r²SCAN gives orthorhombic TaLi2O3 (Immm) a shear modulus of 107 GPa and a Young's modulus of 262 GPa. r²SCAN+rVV10 gives orthorhombic CuN2AsF6 (P212121) a shear modulus of 6 GPa and a Young's modulus of 16 GPa. r²SCAN predicts that Sc6Rh8Pb3 (P4/mmm) has a formation energy of -0.80 eV/atom. r²SCAN+rVV10 gives tetragonal TiSr2GeO6 (P4/mmm) a density of 5.71 g/cm³, an energy above competing phases of 22 meV/atom and a cohesive energy of 6.04 eV/atom.